First-principles data

glassy InGaZnO<sub>4</sub>, Zn atom (neighbours O at 1.93, 1.99, 2.02 and 2.04 Å; H at 1.67 Å; nearest metal In at 2.95 Å; 1.67 Å from the defect) at interstitial H (charge 0; as H on metal; nearest metals Zn at 1.7 Å, In at 1.9 Å, Ga at 2.8 Å, Zn at 2.8 Å and In at 2.9 Å) by HSE06 on r²SCAN geometries (remark: a learned potential made the glass; the structure isn't a minimum in HSE06; this form is never the stable one in HSE06) => N<sub>s</sub>↑ − N<sub>s</sub>↓ in the atom's PAW sphere -0.010 electrons, p-projected spin density integrated over the atomic PAW sphere -0.010 electrons, d component of the site-projected spin magnetisation (PAW sphere) 0.087 electrons